Computed values

compound & case & theory & remark & ⁷¹Ga C_Q [MHz] \\
\hline
amorphous InGaZnO$_{4}$ with a low mass density of 5.53 g cm⁻³ & Ga atom (bonded to 4 O; to 5 O without the defect; 2.44 Å from the defect) at interstitial H (charge -1; as a hydroxyl; nearest metals Ga at 2.3 Å, Ga at 2.4 Å, Ga at 3.0 Å, Ga at 3.0 Å and Ga at 3.1 Å) & HSE06 on r2SCAN geometries & such values missed their lab check; a learned potential made the glass; metals trap two of the electrons, and in HSE06 such forms are almost never as stable as charge +1; includes a lasting rearrangement of the glass; the sign means little, as η is near 1 & 25.6 \\
amorphous Ga-Zn-O with Ga:Zn = 1:1 & Ga atom (bonded to 5 O; 3.24 Å from the defect) at interstitial H (charge -1; as H on metal; nearest metals Ga at 1.6 Å, Zn at 2.4 Å, Ga at 3.0 Å, Ga at 3.2 Å and Zn at 3.3 Å) & LAK on r2SCAN geometries & such values missed their lab check; a learned potential made the glass; usually not the lowest form at this charge & 23.9 \\
amorphous In-Ga-Zn oxide (In:Ga:Zn = 1:3:2) & Ga atom (bonded to 4 O; 3.05 Å from the defect) at an O vacancy holding two H (charge +2; as one H on metal and a hydroxyl; the missing O was bonded to 1 Ga and 3 Zn; nearest metals Ga at 1.7 Å, Zn at 2.1 Å, Zn at 2.2 Å, Zn at 2.7 Å and Ga at 3.0 Å) & LAK on r2SCAN geometries & such values missed their lab check; a learned potential made the glass; includes a lasting rearrangement of the glass & 8.5 \\
Ga$_{2}$O$_{3}$ in the amorphous state & Ga atom (bonded to 5 O at 1.81 to 2.30 Å) (the lower in coupling of 2 such), quenched structure 1, no defects & LAK on r2SCAN geometries & such values missed their lab check; a learned potential made the glass & -24.1 \\